First-principles data

| Compound | Symmetry | Case | Theory | Electronic density of states near the Fermi level (within about 0.2 eV) [states/eV per atom] |
|---|---|---|---|---|
| Nb2CuAl | Pmmm | +1% biaxial strain in the (001) plane | LAK | 0.588 |